Simulation summary

Within r2SCAN meta-GGA, La₂YIr₉ (space group R3̄m, rhombohedral) is found to have a reflectance at 450 nm of 59 %, a reflectance at 550 nm of 59 %, a reflectance at 633 nm of 63 % and a reflectance at 650 nm of 64 %.
La₃Rh₂IrSn₃ (space group P6̄2m, hexagonal) was studied in r2SCAN meta-GGA, where its reflectance at 450 nm equals 51 %, its reflectance at 550 nm equals 49 %, its reflectance at 633 nm equals 47 % and its reflectance at 650 nm equals 48 %.
Within r2SCAN meta-GGA, TiVMoRh (space group F4̄3m, cubic) is found to have a reflectance at 450 nm of 67 %, a reflectance at 550 nm of 66 %, a reflectance at 633 nm of 68 % and a reflectance at 650 nm of 69 %.
Within r2SCAN meta-GGA, Nb₂Co₆B (space group Fm3̄m, cubic) is found to have a reflectance at 450 nm of 66 %, a reflectance at 550 nm of 63 %, a reflectance at 633 nm of 62 % and a reflectance at 650 nm of 61 %.
Ta₃Nb₄Mo₄ (space group C2/m, monoclinic) was studied in r2SCAN meta-GGA, where its reflectance at 450 nm equals 57 %, its reflectance at 550 nm equals 60 %, its reflectance at 633 nm equals 62 % and its reflectance at 650 nm equals 62 %.
Ca₂Zn₃Al (space group Cm, monoclinic) was studied in r2SCAN meta-GGA, where its reflectance at 450 nm equals 60 %, its reflectance at 550 nm equals 69 %, its reflectance at 633 nm equals 67 % and its reflectance at 650 nm equals 66 %.
Within r2SCAN meta-GGA, Hf6NbZn5 (space group Immm) is found to have a reflectance at 450 nm of 53 %, a reflectance at 550 nm of 53 %, a reflectance at 633 nm of 53 % and a reflectance at 650 nm of 54 %.
Within r2SCAN meta-GGA, Ca₂Ni₃ZnSi₄ (space group P4̄m2, tetragonal) is found to have a reflectance at 450 nm of 41 %, a reflectance at 550 nm of 50 %, a reflectance at 633 nm of 56 % and a reflectance at 650 nm of 58 %.
LaAg5Al2 (space group Immm) was studied in r2SCAN meta-GGA, where its reflectance at 450 nm equals 57 %, its reflectance at 550 nm equals 65 %, its reflectance at 633 nm equals 72 % and its reflectance at 650 nm equals 73 %.
Within r2SCAN meta-GGA, Y₃Pd₈Ag (space group R3m, rhombohedral) is found to have a reflectance at 450 nm of 56 %, a reflectance at 550 nm of 58 %, a reflectance at 633 nm of 54 % and a reflectance at 650 nm of 53 %.
Within r2SCAN meta-GGA, Y₃Pt₂Ga₄ (space group C2/m, monoclinic) is found to have a reflectance at 450 nm of 48 %, a reflectance at 550 nm of 53 %, a reflectance at 633 nm of 58 % and a reflectance at 650 nm of 58 %.
Within r2SCAN meta-GGA, Zr₁₂IrIn₃ (space group P4/mmm, tetragonal) is found to have a reflectance at 450 nm of 54 %, a reflectance at 550 nm of 59 %, a reflectance at 633 nm of 61 % and a reflectance at 650 nm of 61 %.
Within r2SCAN meta-GGA, AmN (space group Fm3̄m, cubic) is found to have a reflectance at 450 nm of 28 %, a reflectance at 550 nm of 20 %, a reflectance at 633 nm of 20 % and a reflectance at 650 nm of 21 %.
Within r2SCAN meta-GGA, SrAu₆Al (space group P4/mmm, tetragonal) is found to have a reflectance at 450 nm of 49 %, a reflectance at 550 nm of 72 %, a reflectance at 633 nm of 76 % and a reflectance at 650 nm of 77 %.
Within r2SCAN+rVV10, Nd₂Te₅ (space group Cmcm, orthorhombic) is found to have a reflectance at 450 nm of 34 %, a reflectance at 550 nm of 25 %, a reflectance at 633 nm of 52 % and a reflectance at 650 nm of 55 %.
Within r2SCAN meta-GGA, Sc2CuGe2 (space group P4/mbm) is found to have a reflectance at 450 nm of 46 %, a reflectance at 550 nm of 47 %, a reflectance at 633 nm of 46 % and a reflectance at 650 nm of 46 %.